a Si dangling bond (backed by three Si) near the interface of Si2N2O on Si(001), 1.0 Å into the Si from interface 2, total charge 0, reaction: Si-H + HF → Si-F + H2 | RPBE (remark: one path at one site in one model; the bonds that change differ from those named; not checked against measurements) | E(initial) w.r.t. isolated passivated site (q = 0) + gas-phase HF: 1.08 eV | saddle-point energy measured from the neutral passivated site and a gas-phase HF molecule at infinite separation: 2.52 eV | relative energy of the final state (zero = neutral passivated site alone + HF gas): 0.56 eV | ΔE$_{rxn}$ (separated reactants → separated products): -0.54 eV
Al-N3 dangling bond near the polar Al$_{0.25}$Ga$_{0.75}$N/Si$_3$N$_4$ interfaces, 0.7 Å into the Al0.25Ga0.75N from interface 1, the metal face, (0001), of Al0.25Ga0.75N against Si3N4, total charge 0, reaction: among the atoms of Al-H + HF, a step that breaks Al-H and N-H and forms H-H | HISS (remark: one path at one site in one model; not checked against measurements) | E(initial) w.r.t. isolated passivated site (q = 0) + gas-phase HF: -0.69 eV | relative energy of the final state (zero = neutral passivated site alone + HF gas): -0.89 eV | ΔE$_{rxn}$ (separated reactants → separated products): -1.82 eV